DFT results

Q: What does r2SCAN+rVV10 give for a surface Pd atom (bonded to 9 Pd, and to Zn of the adsorbate; level with the adsorbate-free surface's top heavy atom; one of 3 alike) beside the adsorbed product of the step ZnEt2 → ZnEt* + Et* on clean Pd(111) (coverage 0.95 per nm²) (remark: the product may have lower forms)?
A: The lower end of the Pd–Pd bond-length range is 2.73 angstrom, the d_max(Pd–Pd) is 2.79 angstrom and the distance from surface Pd to the bonded Zn atom of the adsorbate is 2.52 angstrom.